Compound  Symmetry  System  Theory  Calculated energy gap [eV]  experiment
skutterudite IrSb<sub>3</sub>  -  -2.4% biaxial strain in the (111) plane, other dimensions held  r²SCAN  0.53  -
SiO2  I-4  -  vdW-DF2  5.22  SiO2 (phase not stated): band gap = 9.0 eV (300 K)
SnZn4Se2Te3  R3m  -  HSE06  0.00  -
PdCs<sub>2</sub>H<sub>6</sub>  Fm-3m, No. 225  at 3 GPa  DD-PBE0  5.54  -
WMoGa  I4mm  on the lattice of TaMoGa  HSE12s+SOC  0.00  -
ordered Mg<sub>0.6</sub>Zn<sub>0.2</sub>Cd<sub>0.2</sub>  Imm2, No. 44  at 1 GPa  rMS-RPBEl  0.00  -
LaAuSe2  C2/m  -3% biaxial strain in the (001) plane, other dimensions held  HSE06  1.76  -
CuNiCo  P3m1, No. 156  -  PBEsol+DMFT  0.00  -
TiLaN<sub>2</sub>  P4/mmm, No. 123  on the lattice of LaMoN2  HSE06  0.00  -
PdCaO<sub>3</sub>  R-3, No. 148  -  DD-r²SCANH  2.97  -
Al<sub>2</sub>Ga<sub>3</sub>AsSb<sub>4</sub>  R3m, No. 160  -2.4% uniaxial strain along [0001]  SCAN  0.00  -
BiGaO<sub>4</sub>  Cmmm, No. 65  +2.25% shear strain between [100] and [001]  HSE06  1.10  -